First-principles data

formula & symmetry & system & functional & remark & BTE-calculated mean phonon thermal conductivity κ_ph at 300 K using the r²SCAN functional [W/(m·K)] & minimum over directions of the lattice thermal conductivity κ_l at 300 K from r2SCAN Boltzmann transport [W/(m·K)] & κ_lat anisotropy (most conductive over least conductive direction) at T = 300 K in r2SCAN with a dispersion correction \\
\hline
Sb6Te2Se & P-3m1 & temperature: 300 & Boltzmann equation in r2SCAN+rVV10 & without scattering by electrons; metallic, and in good metals electrons carry most of the heat; the lattice part leaves out scattering by electrons, so may be too high & 3.72 & 0.37 & 14.7 \\